Computed values

Task: estimate the the RPA on a reaction (on r²SCAN's orbitals, with some energies from r²SCAN) result for 3R delafossite YCuO2 (remark: from its rivals).
Answer: mean voltage with Li down to 1.5 V by the RPA 2.17 V